Formula; Space group; Case; Theory; Remark; Result
cubic Y2O3; -; point defect Fe_Y, on the Y site with 6 O neighbours at a mean 2.28 Å, net spin 4 μB at charge +1 and 5 μB at charge 0; HSE06 hybrid DFT; -; "(+/0) level relative to the valence band maximum 0.91 eV; (+/0) level's depth below the conduction band minimum 4.75 eV"
beta-Si3N4; -; V_N-Ti_Si associate, on the N site with 3 Si neighbours at a mean 1.73 Å, net spin 0 μB at charge +1 and 1 μB at charge 0; HISS; this method missed its lab check; "(+/0) level relative to the valence band maximum 2.16 eV; (+/0) level's depth below the conduction band minimum 4.46 eV"
monoclinic HfO2; -; Sr_Hf-Ba_Hf associate, in its lowest form at each charge; HSE06 hybrid DFT; "the pair may not be bound; its two charges lie on unlike sites or axes; not checked against measurements"; "(2−/4−) level relative to the valence band maximum 2.25 eV; d(ET − EV)/dp, -2/-4 level -21 meV/GPa; pressure coefficient of EC − ε(-2/-4) 22 meV/GPa"
CaF2; Fm-3m; Cd on Ca's site; r2SCAN with HSE06 band edges; the host's gap may be too narrow; "(0/2−) level relative to the valence band maximum 7.83 eV; (0/2−) level's depth below the conduction band minimum 1.62 eV"
alpha-quartz SiO2; P3221; B_Si-Al_Si associate, in its lowest form at each charge; HSE06 hybrid DFT; "the pair may not be bound; not checked against measurements"; (−/2−) level relative to the valence band maximum 3.62 eV
alpha-GeSe; Pnma; point defect Sc_Ge; HSE06 hybrid DFT; "less sure for a partly filled d or f shell; a charge may not be stable; this method missed its lab check"; "(+/0) level relative to the valence band maximum 1.23 eV; (+/0) level's depth below the conduction band minimum 0.13 eV; (0/−) level relative to the valence band maximum 1.30 eV; (0/−) level's depth below the conduction band minimum 0.06 eV"
rhombohedral Bi2Se3; R-3m; point defect Ag_i; DD-RSH-CAM + a hydrogenic model with r2SCAN's band mass; "a lower state may be missing; spin-orbit coupling matters here, and is left out; less sure for a partly filled d or f shell; this method missed its lab check"; "(+/0) level relative to the valence band maximum 0.75 eV; (+/0) level's depth below the conduction band minimum 0.00 eV"
InAl3As4; P-43m; vanadium atom occupying an In lattice site, an ordered alloy; HSE06 hybrid DFT; "less sure for a partly filled d or f shell; this method missed its lab check"; "(0/−) level relative to the valence band maximum 1.51 eV; (0/−) level's depth below the conduction band minimum 0.64 eV"
cubic BAs; -; point defect Ir_B; G0W0@r2SCAN + r2SCAN relaxation energies; "spin-orbit coupling matters here, and is left out; less sure for a partly filled d or f shell; not converged with the cell's size; not checked against measurements"; "(+/0) level relative to the valence band maximum 0.91 eV; (0/−) level relative to the valence band maximum 1.56 eV"
Al7BN8; Cm; point defect Ir_Al, an ordered alloy, on the 4b site with 4 N neighbours at a mean 1.90 Å; G0W0@r2SCAN + r2SCAN relaxation energies; "spin-orbit coupling matters here, and is left out; less sure for a partly filled d or f shell; the host's gap may be too narrow; not converged with the cell's size; not checked against measurements"; "(2+/+) level relative to the valence band maximum 1.88 eV; (−/2−) level relative to the valence band maximum 3.68 eV; (2−/3−) level relative to the valence band maximum 4.42 eV"
MgZnSe2; P-4m2; B on Se's site, an ordered alloy; HSE06 hybrid DFT; the host's gap may be too narrow; "(0/−) level relative to the valence band maximum 1.50 eV; (0/−) level's depth below the conduction band minimum 1.44 eV"
atomic nickel adsorbed on suspended monolayer 2H-WS2 subjected to 2% equibiaxial tension; -; -; dielectric-dependent range-separated hybrid r2SCAN; such values missed their lab check; "(+/0) level relative to the valence band maximum 0.47 eV; (+/0) level's depth below the conduction band minimum 1.95 eV; Fermi-level position of the +1/0 charge-state transition, with the vacuum level as zero -5.85 eV"